Crystal & System & Method & Remark & Result \\
\hline
non-crystalline Al$_{2}$O$_{3}$ carrying 7.2 OH per nm² of surface & Cl atom (bonded to Sn; Cl-Sn 2.34 Å; one of 2 alike) of intact adsorbed SnCl4, at a coverage of 0.90/nm² & HSE06 ΔSCF on r2SCAN+rVV10 geometries & not checked against measurements; one small patch, and a learned potential made the glass; the surface is metastable, as it has a lower form & core-level Cl 2p3/2 binding-energy shift (relative to Cl bonded to Sn in gaseous SnCl4) -2.84 eV \\
Ir(111) with a quarter monolayer of O adsorbed at fcc hollows in a (2×2) pattern & Cl atom (bonded to Al, and to Ir of the surface) of intact adsorbed AlMe2Cl, at a coverage of 0.98/nm² & RPBE ΔSCF on r2SCAN+rVV10 geometries & not checked against measurements; at best metastable, as a reacted form is lower & core-level Cl 2p3/2 binding-energy shift (relative to Cl bonded to Al in gaseous AlMe2Cl, after adding the adsorbate-free surface's work function) -1.56 eV \\
bare RuAl(110) surface & Cl atom (in Cl3Hf; bonded to Hf; Cl-Hf 2.33 Å) of reacted HfCl4 (split into Cl3Hf (on Al and Ru) and Cl (on Al and Ru)), at a coverage of 1.00/nm² & r2SCAN ΔSCF on r2SCAN+rVV10 geometries & not checked against measurements; other products may be lower & core-level Cl 2p3/2 binding-energy shift (relative to Cl bonded to Hf in gaseous HfCl4, after adding the adsorbate-free surface's work function) -2.88 eV; initial-state part of the Cl 2p3/2 shift (relative to Cl bonded to Hf in gaseous HfCl4, after adding the adsorbate-free surface's work function) -0.92 eV; final-state (screening) part of the Cl 2p3/2 shift (relative to Cl bonded to Hf in gaseous HfCl4, after adding the adsorbate-free surface's work function) -1.96 eV \\
non-crystalline Si$_{3}$N$_{4}$ functionalized with NH$_{2}$ at 4.3 groups/nm² and NH at 4.3 groups/nm² & Cl atom (bonded to Si; Cl-Si 2.20 Å; one of 2 alike) of intact adsorbed Si2Cl6, at a coverage of 0.86/nm² & HSE06 ΔSCF on r2SCAN+rVV10 geometries & not checked against measurements; one small patch, and a learned potential made the glass; the surface is metastable, as it has a lower form & core-level Cl 2p3/2 binding-energy shift (relative to Cl bonded to Si in gaseous Si2Cl6) -3.88 eV \\